Computed values

With LDA, we obtain for the (110) surface of Ti5Ru4Ga in P4/mmm (8.7 Å film) a density of states within about 0.2 eV of the Fermi energy of 0.791 states/eV per atom.

With PBEsol, we obtain for Mo2 Ta2 W1(010) in Fmm2 (6.8 Å film) a surface energy γ of 3.1 J/m^2.